Relaxed structures from a DFT study of a Ga vacancy near the interface of SiO2 on the polar faces of GaN

They can include metastable forms and reference structures, such as a clean host or a free molecule. Learned potentials proposed many of the starting structures, and made any amorphous part.

A periodic cell (Ga78H6N75O73Si33, charge +2, net moment 3 μB), relaxed in r2SCAN:
265
Lattice="11.4786 0 0 -0.4415 11.4701 0 0.483 -0.349 25.1699" pbc="T T T"
N 2.275 8.863 0.391
N 8.454 7.208 0.489
N 4.595 11.155 0.557
N 9.375 4.197 0.697
N 6.246 4.898 0.726
N 3.21 5.752 0.693
N 0.11 6.494 0.701
N 5.396 8.037 0.675
N 1.886 0.474 0.831
N 1.005 3.484 0.843
N 10.694 9.574 0.821
N 7.714 10.382 0.817
N 10.31 1.2 0.896
N 7.193 1.944 0.889
N 4.103 2.745 0.95
Ga 4.04 9.389 1.105
Ga 1.869 7.079 1.234
Ga 10.245 7.745 1.236
Ga 3.712 0.904 1.324
Ga 11.118 4.754 1.347
Ga 8.011 5.446 1.254
Ga 4.99 6.227 1.314
Ga 7.194 8.568 1.251
Ga 1.014 10.105 1.297
Ga 6.752 0.131 1.362
Ga 8.976 2.444 1.425
Ga 2.755 4.016 1.422
Ga 0.56 1.716 1.484
Ga 5.874 3.204 1.509
Ga 9.445 10.905 1.48
N 3.883 9.52 3.077
N 4.933 6.043 3.236
N 1.891 7.054 3.239
N 10.257 7.78 3.239
N 7.42 8.602 3.183
N 6.748 0.131 3.332
N 3.672 0.909 3.318
N 11.145 4.73 3.315
N 8.063 5.495 3.257
N 1.002 10.084 3.27
N 0.581 1.685 3.411
N 8.951 2.443 3.384
N 5.868 3.193 3.43
N 2.758 3.984 3.364
N 9.414 10.859 3.411
Ga 0.116 6.521 3.903
Ga 2.304 8.808 3.935
Ga 10.727 9.548 3.943
Ga 1.907 0.387 3.957
Ga 10.289 1.182 4.022
Ga 7.196 1.908 4.007
Ga 4.082 2.695 3.999
Ga 0.99 3.477 3.994
Ga 9.383 4.237 3.963
Ga 6.352 4.982 4.003
Ga 3.172 5.78 3.966
Ga 8.532 7.229 3.957
Ga 7.629 10.358 3.988
Ga 4.556 11.119 3.964
N 1.895 0.382 5.916
N 7.177 1.908 5.944
N 0.996 3.461 5.931
N 9.373 4.245 5.919
N 6.312 4.993 5.941
N 3.223 5.761 5.907
N 0.133 6.52 5.882
N 8.513 7.269 5.91
N 2.345 8.826 5.892
N 10.745 9.557 5.9
N 7.636 10.325 5.931
N 4.547 11.093 5.919
N 10.288 1.165 5.969
N 4.078 2.696 5.952
N 5.432 8.038 6.22
Ga 8.942 2.45 6.546
Ga 11.149 4.729 6.538
Ga 1.905 7.039 6.519
Ga 10.283 7.791 6.545
Ga 6.756 0.127 6.585
Ga 3.646 0.898 6.56
Ga 0.594 1.67 6.571
Ga 5.863 3.2 6.565
Ga 2.744 3.983 6.563
Ga 8.06 5.503 6.614
Ga 4.972 6.208 6.609
Ga 7.249 8.559 6.606
Ga 4.075 9.347 6.593
Ga 1.006 10.088 6.579
Ga 9.421 10.826 6.554
N 6.767 0.13 8.535
N 3.645 0.896 8.511
N 0.609 1.663 8.529
N 8.924 2.448 8.472
N 5.849 3.218 8.51
N 2.718 4.003 8.511
N 11.146 4.711 8.489
N 1.931 7.043 8.454
N 10.267 7.793 8.5
N 9.436 10.807 8.501
N 8.036 5.502 8.572
N 4.985 6.251 8.577
N 7.213 8.553 8.567
N 4.123 9.318 8.569
N 1.016 10.09 8.559
Ga 10.272 1.168 9.03
Ga 0.155 6.516 9.006
Ga 7.171 1.939 9.147
Ga 4.057 2.718 9.072
Ga 9.376 4.209 9.145
Ga 4.55 11.137 9.149
Ga 1.91 0.396 9.244
Ga 0.974 3.447 9.201
Ga 3.206 5.76 9.184
Ga 8.522 7.272 9.225
Ga 5.465 8.024 9.222
Ga 2.332 8.802 9.155
Ga 10.746 9.542 9.222
Ga 7.681 10.344 9.193
Ga 6.276 4.964 9.265
N 10.237 1.179 10.904
N 0.23 6.521 10.881
N 3.994 2.753 10.955
N 7.131 1.95 11.092
N 9.367 4.199 11.081
N 3.229 5.757 11.136
N 2.381 8.805 11.11
N 7.746 10.362 11.134
N 4.54 11.15 11.122
N 0.904 3.424 11.235
N 8.517 7.261 11.193
N 5.489 8.046 11.236
N 1.935 0.408 11.297
N 6.225 4.944 11.267
N 10.792 9.483 11.257
Ga 4.144 9.344 11.514
Ga 11.108 4.835 11.63
Ga 6.808 0.157 11.727
Ga 0.429 1.558 11.742
Ga 8.927 2.408 11.685
Ga 5.73 3.108 11.749
Ga 1.901 7.014 11.734
Ga 10.348 7.599 11.7
Ga 9.539 10.906 11.701
Ga 3.756 1.042 11.768
Ga 2.725 3.975 11.786
Ga 8.026 5.441 11.785
Ga 7.278 8.612 11.906
Ga 1.087 10.046 11.932
Ga 4.943 6.264 11.974
O 10.662 6.051 13.073
O 10.975 0.336 13.196
O 4.887 2.025 13.205
H 2.76 3.932 13.322
H 1.704 6.937 13.284
O 8.928 1.968 13.44
O 6.194 11.269 13.455
O 8.207 5.293 13.565
O 7.404 8.907 13.697
O 1.439 9.752 13.669
O 4.826 6.361 13.788
Si 9.822 0.917 14.271
Si 9.623 5.572 14.261
Si 7.076 10.328 14.42
O 8.509 11.091 14.732
Si 4.967 2.409 14.815
O 3.118 8.034 14.832
O 6.059 3.627 14.861
O 10.168 4.233 14.948
Si 2.377 9.478 14.939
O 3.562 10.598 14.936
Si 3.921 6.648 15.098
O 2.795 5.454 15.229
O 3.507 2.895 15.311
O 9.636 6.822 15.282
O 10.566 1.665 15.489
O 5.428 1.175 15.735
O 0.985 3.461 15.684
O 6.105 10.219 15.725
Si 10.892 3.19 15.948
Si 2.487 4.005 15.908
O 7.359 5.854 16.01
Si 4.735 11.055 15.975
Si 6.777 4.322 16.151
O 1.551 9.543 16.307
Si 8.514 6.95 16.432
O 4.736 6.771 16.523
O 8.188 8.529 16.635
O 7.909 3.309 16.688
O 10.505 9.87 16.832
O 5.614 4.447 17.28
O 10.347 3.361 17.477
O 2.649 4.168 17.478
Si 0.489 9.585 17.501
Si 9.025 9.655 17.471
O 4.205 10.786 17.475
O 8.117 10.982 17.657
Si 5.258 5.934 17.848
O 9.108 6.472 17.858
Si 8.81 3.21 18.044
O 0.512 8.159 18.287
O 0.905 10.787 18.523
O 6.592 6.443 18.661
O 8.559 1.824 18.813
Si 2.744 4.882 18.907
O 4.064 5.829 18.924
Si 4.867 -0.184 19.003
Si 8.002 0.318 18.968
Si 8.122 5.977 19.05
O 9.376 9.197 18.993
O 6.409 0.269 19.106
O 8.336 4.368 19.084
O 1.449 5.802 19.194
O 3.978 1.151 19.264
Si 0.979 7.3 19.581
O 2.892 3.652 19.92
Si 1.179 -0.138 20.047
O 4.025 10.049 20.001
O 2.254 8.049 20.236
O 1.621 1.406 20.258
Si 3.101 2.096 20.254
Si 9.417 10.106 20.343
O 8.132 11.078 20.317
O 8.58 6.628 20.448
O 10.683 11.099 20.479
O 11.221 7.14 20.636
Si 2.858 9.383 20.92
O 1.677 10.481 21.048
Si 9.758 7.372 21.273
O 9.455 8.955 21.467
O 3.919 2.197 21.649
O 5.389 0.075 22.283
O 3.232 8.954 22.459
Si 4.809 1.491 22.767
O 9.666 6.755 22.802
O 5.716 8.981 23.407
O 6.025 2.252 23.546
O 4.915 4.463 23.493
O 11.065 4.577 23.534
O 2.317 5.049 23.538
O 1.091 7.653 23.476
O 9.752 2.224 23.627
O 8.368 4.432 23.624
O 6.97 6.564 23.639
O 1.12 1.222 23.731
Si 2.247 8.717 23.74
Ga 5.614 10.731 23.742
O 7.804 -0.234 23.766
O 4.284 6.905 23.772
O 8.307 8.633 23.831
O 9.927 10.65 23.811
O 3.707 0.998 23.919
Ga 6.61 4.023 23.935
Ga 0.747 5.904 23.892
Si 8.534 7.043 23.912
O 1.589 10.209 23.857
Si 9.789 3.767 24.037
Si 5.734 7.565 24.049
Ga 10.855 0.898 24.08
Si 3.766 5.384 24.062
Si 2.298 0.283 24.235
Si 8.455 10.176 24.21
H 7.66 1.566 25.032
H 1.495 3.079 24.988
H 11.121 9.347 24.973
H 4.666 2.422 25.104

A periodic cell (Ga78H6N75O73Si33, charge +4, net moment 1 μB), relaxed in r2SCAN:
265
Lattice="11.4786 0 0 -0.4415 11.4701 0 0.483 -0.349 25.1699" pbc="T T T"
N 2.276 8.891 0.281
N 8.459 7.265 0.468
Ga 4.09 9.492 0.541
N 5.435 8.066 0.636
N 9.375 4.234 0.69
N 3.266 5.821 0.729
N 0.118 6.533 0.68
N 1.916 0.493 0.826
N 1.035 3.524 0.83
N 6.221 4.97 0.796
N 10.716 9.607 0.824
N 7.721 10.472 0.769
N 10.343 1.252 0.872
N 7.169 1.961 0.874
N 4.108 2.732 0.941
Ga 8.013 5.488 1.245
Ga 1.88 7.114 1.184
Ga 10.258 7.778 1.224
Ga 7.213 8.643 1.226
Ga 11.131 4.782 1.322
Ga 1.049 10.129 1.26
Ga 6.773 0.164 1.441
Ga 8.98 2.473 1.396
Ga 2.788 4.053 1.395
Ga 5.009 6.337 1.411
Ga 3.667 0.942 1.477
Ga 0.588 1.752 1.472
Ga 5.868 3.245 1.527
N 4.52 11.006 1.471
Ga 9.476 10.963 1.459
N 1.913 7.093 3.205
N 10.272 7.819 3.23
N 7.451 8.672 3.154
N 1.066 10.124 3.247
N 2.784 4.05 3.339
N 11.163 4.758 3.29
N 8.064 5.55 3.255
N 6.872 0.238 3.394
N 3.622 1.038 3.43
N 0.597 1.719 3.397
N 8.977 2.503 3.358
N 5.868 3.276 3.446
N 9.449 10.908 3.39
N 5.013 6.484 3.515
Ga 0.093 6.527 3.896
Ga 8.537 7.28 3.94
Ga 10.723 9.59 3.938
Ga 4.632 11.37 3.861
Ga 1.894 0.437 4.018
Ga 10.304 1.238 4.017
Ga 7.247 2.02 4.046
Ga 1.006 3.506 3.991
Ga 9.399 4.283 3.962
Ga 3.134 5.792 3.998
Ga 2.057 8.759 4.048
Ga 7.681 10.401 4
Ga 4.087 2.798 4.066
Ga 6.376 5.039 4.05
N 4.963 7.733 4.182
N 5.112 7.785 5.441
N 4.569 11.082 5.806
N 1.887 0.386 5.943
N 0.999 3.467 5.916
N 9.385 4.262 5.91
N 3.194 5.734 5.908
N 0.143 6.526 5.86
N 8.519 7.273 5.895
N 2.328 8.827 5.903
N 10.758 9.57 5.888
N 7.655 10.332 5.931
N 10.295 1.189 5.958
N 7.194 1.929 5.963
N 4.094 2.714 5.989
N 6.347 4.972 5.964
Ga 4.089 9.359 6.491
Ga 6.769 0.143 6.58
Ga 3.651 0.901 6.559
Ga 0.595 1.693 6.606
Ga 8.958 2.471 6.578
Ga 5.88 3.193 6.621
Ga 2.727 3.962 6.614
Ga 11.157 4.728 6.561
Ga 4.964 6.117 6.603
Ga 1.9 7.013 6.567
Ga 10.329 7.795 6.563
Ga 0.995 10.117 6.642
Ga 9.466 10.87 6.58
Ga 8.083 5.498 6.652
Ga 7.504 8.63 6.707
N 4.161 9.292 8.435
N 6.773 0.132 8.514
N 3.66 0.883 8.492
N 0.619 1.668 8.542
N 8.935 2.45 8.488
N 5.856 3.224 8.537
N 2.721 3.999 8.526
N 11.153 4.711 8.489
N 5 6.268 8.516
N 1.934 7.038 8.456
N 10.273 7.796 8.495
N 9.45 10.807 8.506
N 8.049 5.504 8.586
N 7.218 8.552 8.557
N 1.027 10.086 8.577
Ga 10.285 1.175 9.067
Ga 4.059 2.712 9.1
Ga 0.162 6.51 9.053
Ga 4.558 11.116 9.136
Ga 7.177 1.942 9.175
Ga 9.392 4.209 9.184
Ga 3.219 5.759 9.216
Ga 5.459 8.018 9.22
Ga 2.363 8.79 9.155
Ga 7.69 10.369 9.223
Ga 1.923 0.4 9.274
Ga 0.979 3.454 9.251
Ga 6.278 4.974 9.291
Ga 8.545 7.257 9.268
Ga 10.757 9.533 9.265
N 10.242 1.173 10.928
N 0.23 6.513 10.902
N 3.99 2.746 10.966
N 7.131 1.944 11.104
N 9.367 4.195 11.104
N 3.238 5.757 11.114
N 2.405 8.794 11.085
N 7.751 10.359 11.143
N 4.544 11.138 11.094
N 8.522 7.261 11.207
N 5.492 8.043 11.212
N 1.94 0.4 11.303
N 0.905 3.42 11.252
N 6.22 4.949 11.273
N 10.795 9.473 11.268
Ga 4.149 9.34 11.54
Ga 6.804 0.153 11.743
Ga 8.927 2.405 11.713
Ga 11.114 4.836 11.669
Ga 10.363 7.577 11.749
Ga 9.548 10.899 11.736
Ga 3.765 1.038 11.786
Ga 0.436 1.555 11.771
Ga 5.721 3.106 11.765
Ga 2.73 3.99 11.829
Ga 8.022 5.436 11.813
Ga 1.911 6.995 11.812
Ga 7.275 8.605 11.921
Ga 1.108 10.022 11.927
Ga 4.915 6.258 11.999
O 10.621 6.047 13.094
O 10.953 0.316 13.221
O 4.887 2.006 13.208
H 2.775 3.955 13.348
H 1.699 6.926 13.316
O 6.142 11.206 13.448
O 8.894 1.936 13.454
O 8.177 5.291 13.589
O 7.39 8.883 13.709
O 1.458 9.707 13.651
O 4.773 6.385 13.804
Si 9.794 0.895 14.296
Si 9.595 5.559 14.291
Si 7.039 10.3 14.437
O 8.465 11.076 14.748
Si 4.945 2.397 14.825
O 6.04 3.612 14.877
O 3.539 10.608 14.919
O 10.131 4.208 14.966
O 3.114 8.039 14.963
Si 2.366 9.47 14.951
Si 3.907 6.643 15.157
O 3.481 2.861 15.316
O 9.615 6.8 15.322
O 2.816 5.434 15.352
O 10.547 1.646 15.503
O 5.433 1.166 15.733
O 0.961 3.465 15.708
O 6.067 10.202 15.744
Si 10.873 3.173 15.967
Si 2.479 3.967 15.955
Si 4.7 11.056 15.969
O 7.363 5.786 16.057
Si 6.755 4.266 16.188
O 1.496 9.619 16.288
Si 8.49 6.907 16.469
O 4.777 6.755 16.557
O 7.868 3.231 16.733
O 8.128 8.483 16.662
O 10.435 9.845 16.812
O 5.592 4.399 17.314
O 10.319 3.32 17.499
O 2.634 4.012 17.543
Si 0.43 9.597 17.467
Si 8.97 9.619 17.465
O 4.123 10.833 17.467
O 8.067 10.946 17.685
Si 5.238 5.89 17.872
O 9.083 6.454 17.907
Si 8.79 3.157 18.075
O 0.488 8.164 18.248
O 0.794 10.805 18.509
O 6.562 6.386 18.72
O 8.548 1.772 18.875
Si 2.709 4.824 18.918
O 4.023 5.779 18.929
Si 4.792 -0.16 18.992
Si 7.936 0.287 18.973
O 9.341 9.174 18.994
O 6.345 0.26 19.094
O 8.325 4.32 19.118
O 1.407 5.766 19.134
Si 8.095 5.925 19.079
O 3.925 1.163 19.358
Si 0.946 7.265 19.51
Si 1.076 -0.135 20.03
O 2.836 3.659 20.024
O 3.96 10.032 19.969
O 2.219 7.995 20.203
O 1.54 1.392 20.3
Si 3.015 2.095 20.333
Si 9.355 10.081 20.332
O 7.987 10.973 20.357
O 8.55 6.583 20.489
O 10.571 11.13 20.478
O 11.197 7.128 20.589
Si 2.766 9.362 20.841
O 1.563 10.425 21.003
Si 9.751 7.354 21.24
O 9.416 8.935 21.466
O 5.465 0.217 21.842
O 3.757 2.154 21.794
O 3.19 8.984 22.403
Si 4.839 1.434 22.721
Ga 6.062 10.584 22.668
O 9.71 6.786 22.808
O 1.024 7.67 23.409
O 7.896 -0.256 23.536
O 6.033 2.192 23.526
O 4.919 4.45 23.538
O 11.06 4.589 23.526
O 7.021 6.651 23.519
O 9.798 2.227 23.634
O 2.342 5.119 23.607
Si 2.164 8.746 23.647
O 1.262 1.282 23.742
O 8.335 4.405 23.66
O 4.358 6.929 23.713
O 5.56 9.159 23.715
O 8.277 8.694 23.804
O 1.498 10.219 23.845
O 10.009 10.69 23.833
O 3.919 0.657 23.89
Ga 6.593 3.955 23.931
Ga 0.729 5.928 23.857
Si 8.577 7.104 23.89
Si 9.788 3.776 24.032
Si 5.795 7.571 24.027
Ga 10.974 0.95 24.053
Si 3.811 5.426 24.076
Si 2.384 0.256 24.221
Si 8.53 10.227 24.188
H 7.6 1.582 25.018
H 1.529 3.109 24.976
H 11.152 9.385 24.976
H 4.694 2.351 25.095

A periodic cell (Ga78H6N75O73Si33, charge +4, net moment 1 μB), relaxed in r2SCAN:
265
Lattice="11.4786 0 0 -0.4415 11.4701 0 0.483 -0.349 25.1699" pbc="T T T"
N 2.28 8.858 0.276
N 8.446 7.241 0.476
N 3.231 5.75 0.627
N 5.422 7.987 0.628
Ga 4.099 9.429 0.564
N 9.378 4.193 0.657
N 6.259 4.862 0.682
N 0.123 6.5 0.655
N 1.917 0.458 0.826
N 1.025 3.481 0.815
N 10.718 9.573 0.825
N 7.708 10.399 0.802
N 10.342 1.208 0.874
N 7.178 1.888 0.873
N 4.108 2.685 0.936
Ga 1.894 7.074 1.145
Ga 8.018 5.445 1.21
Ga 10.257 7.744 1.218
Ga 11.129 4.753 1.297
Ga 5.006 6.194 1.265
Ga 7.178 8.575 1.335
Ga 1.049 10.094 1.254
Ga 8.984 2.439 1.381
Ga 2.78 4.014 1.371
Ga 6.778 0.105 1.468
Ga 3.664 0.9 1.483
Ga 0.584 1.717 1.469
Ga 5.882 3.183 1.494
N 4.512 10.942 1.529
Ga 9.468 10.92 1.465
N 8.088 5.532 3.224
N 4.951 6.039 3.191
N 1.94 7.096 3.187
N 10.284 7.801 3.226
N 1.067 10.121 3.249
N 8.989 2.49 3.349
N 2.768 4.036 3.326
N 11.172 4.752 3.274
N 7.286 8.604 3.255
N 6.881 0.205 3.421
N 3.622 1.031 3.439
N 0.599 1.71 3.397
N 5.889 3.216 3.423
N 9.454 10.896 3.395
Ga 4.631 11.363 3.849
Ga 9.407 4.28 3.938
Ga 3.202 5.807 3.932
Ga 0.106 6.522 3.877
Ga 8.514 7.296 3.907
Ga 10.719 9.573 3.925
Ga 1.892 0.434 4.016
Ga 10.307 1.22 4.008
Ga 7.268 1.988 4.034
Ga 4.09 2.803 4.033
Ga 1.007 3.503 3.971
Ga 6.386 5.012 3.962
Ga 2.052 8.757 4.035
Ga 7.694 10.333 3.985
N 5.448 8.333 4.355
N 5.596 8.244 5.485
N 4.563 11.125 5.836
N 1.007 3.491 5.907
N 9.389 4.279 5.897
N 6.34 5.04 5.916
N 3.242 5.802 5.882
N 0.17 6.543 5.854
N 8.548 7.288 5.889
N 2.344 8.845 5.9
N 10.763 9.582 5.885
N 7.677 10.358 5.939
N 1.896 0.407 5.951
N 10.306 1.206 5.957
N 7.205 1.951 5.959
N 4.102 2.762 5.974
Ga 11.16 4.752 6.547
Ga 6.788 0.161 6.581
Ga 3.648 0.967 6.561
Ga 0.597 1.716 6.6
Ga 8.973 2.491 6.568
Ga 5.897 3.211 6.596
Ga 2.722 3.996 6.594
Ga 8.096 5.53 6.629
Ga 1.914 7.035 6.568
Ga 10.334 7.805 6.55
Ga 0.969 10.145 6.644
Ga 9.464 10.885 6.572
Ga 4.923 5.97 6.718
Ga 7.488 8.635 6.684
Ga 3.927 9.553 6.662
N 6.774 0.158 8.521
N 3.662 0.92 8.499
N 0.624 1.694 8.541
N 8.94 2.474 8.481
N 5.861 3.259 8.521
N 2.726 4.037 8.514
N 11.156 4.736 8.48
N 1.94 7.066 8.463
N 10.277 7.819 8.492
N 4.138 9.339 8.524
N 9.454 10.831 8.507
N 8.048 5.527 8.573
N 4.997 6.287 8.564
N 7.214 8.574 8.553
N 1.03 10.11 8.584
Ga 10.288 1.198 9.062
Ga 4.063 2.751 9.1
Ga 0.158 6.534 9.051
Ga 7.185 1.97 9.169
Ga 0.978 3.479 9.244
Ga 9.395 4.234 9.173
Ga 5.473 8.053 9.24
Ga 2.332 8.807 9.209
Ga 7.695 10.387 9.219
Ga 4.566 11.179 9.18
Ga 1.924 0.429 9.281
Ga 6.303 4.989 9.314
Ga 3.197 5.785 9.251
Ga 8.545 7.285 9.257
Ga 10.751 9.557 9.266
N 10.243 1.2 10.924
N 0.234 6.54 10.903
N 3.993 2.777 10.967
N 7.131 1.972 11.101
N 9.368 4.221 11.097
N 3.234 5.782 11.14
N 2.398 8.816 11.127
N 7.75 10.384 11.142
N 4.543 11.171 11.123
N 0.906 3.446 11.246
N 8.522 7.285 11.201
N 5.49 8.07 11.224
N 1.941 0.427 11.312
N 6.225 4.973 11.284
N 10.794 9.498 11.272
Ga 4.147 9.37 11.561
Ga 8.93 2.432 11.709
Ga 11.114 4.861 11.666
Ga 10.361 7.602 11.747
Ga 9.547 10.926 11.733
Ga 6.813 0.183 11.753
Ga 3.762 1.073 11.803
Ga 0.434 1.582 11.771
Ga 5.724 3.13 11.774
Ga 2.726 4.009 11.841
Ga 8.03 5.464 11.817
Ga 1.902 7.015 11.845
Ga 7.28 8.631 11.922
Ga 4.919 6.282 12.013
Ga 1.097 10.053 11.954
O 10.616 6.069 13.09
O 10.96 0.343 13.215
O 4.885 2.03 13.211
H 1.677 6.924 13.345
O 8.894 1.951 13.448
H 2.763 3.951 13.358
O 6.151 11.23 13.455
O 8.179 5.309 13.591
O 7.395 8.903 13.71
O 1.438 9.727 13.676
O 4.784 6.389 13.815
Si 9.798 0.916 14.294
Si 9.598 5.576 14.294
Si 7.047 10.319 14.441
O 8.476 11.093 14.744
Si 4.946 2.415 14.832
O 6.043 3.627 14.878
O 3.126 8.054 14.944
O 3.541 10.62 14.917
O 10.138 4.223 14.958
Si 2.368 9.481 14.961
Si 3.913 6.657 15.165
O 3.482 2.879 15.32
O 9.62 6.811 15.33
O 2.819 5.451 15.358
O 10.551 1.666 15.5
O 5.432 1.18 15.731
O 0.963 3.484 15.712
O 6.073 10.218 15.743
Si 10.875 3.192 15.968
Si 2.481 3.985 15.964
Si 4.703 11.068 15.969
O 7.366 5.801 16.058
Si 6.757 4.282 16.191
O 1.515 9.608 16.309
Si 8.495 6.918 16.478
O 4.777 6.774 16.566
O 7.869 3.245 16.732
O 8.133 8.494 16.667
O 10.447 9.84 16.809
O 5.591 4.416 17.313
O 10.317 3.338 17.497
Si 0.435 9.584 17.478
Si 8.983 9.626 17.47
O 4.127 10.838 17.463
O 2.637 4.026 17.55
O 8.083 10.956 17.681
Si 5.24 5.905 17.88
O 9.085 6.461 17.914
Si 8.79 3.168 18.076
O 0.484 8.146 18.25
O 0.796 10.789 18.522
O 6.565 6.398 18.723
O 8.55 1.781 18.869
Si 2.717 4.827 18.932
O 4.025 5.79 18.936
Si 4.802 -0.165 18.992
Si 7.948 0.291 18.973
O 9.356 9.183 18.997
O 6.356 0.255 19.088
O 8.321 4.328 19.119
Si 8.096 5.934 19.089
O 1.411 5.761 19.157
O 3.935 1.157 19.356
Si 0.941 7.261 19.523
Si 1.086 -0.134 20.037
O 2.862 3.656 20.028
O 3.966 10.02 19.955
O 2.209 8.006 20.206
O 1.541 1.399 20.28
Si 3.021 2.088 20.329
Si 9.365 10.084 20.341
O 8.006 10.985 20.353
O 8.549 6.587 20.5
O 10.587 11.126 20.498
O 11.194 7.122 20.601
Si 2.775 9.365 20.843
O 1.589 10.447 21.014
Si 9.75 7.352 21.259
O 9.419 8.934 21.47
O 5.463 0.176 21.84
O 3.75 2.122 21.796
O 3.202 8.98 22.4
Si 4.832 1.395 22.715
Ga 6.035 10.561 22.722
O 9.71 6.784 22.826
O 1.042 7.638 23.393
O 6.024 2.144 23.523
O 4.941 4.426 23.46
O 11.069 4.551 23.497
O 2.337 5.085 23.48
O 7.018 6.615 23.515
O 7.869 -0.28 23.592
O 9.811 2.179 23.612
O 8.354 4.353 23.573
Si 2.176 8.716 23.642
O 1.257 1.238 23.739
O 4.353 6.895 23.67
Ga 0.738 5.891 23.821
O 8.237 8.673 23.785
O 5.534 9.132 23.759
O 1.492 10.181 23.849
O 3.916 0.612 23.886
Ga 6.612 3.907 23.881
Si 8.564 7.093 23.901
O 9.982 10.644 23.857
Si 9.794 3.735 23.989
Si 3.8 5.376 23.982
Si 5.786 7.531 24.024
Ga 10.97 0.898 24.055
Si 2.381 0.217 24.22
Si 8.503 10.184 24.223
H 7.61 1.5 25.017
H 1.514 3.058 24.961
H 11.15 9.357 24.977
H 4.696 2.3 25.089
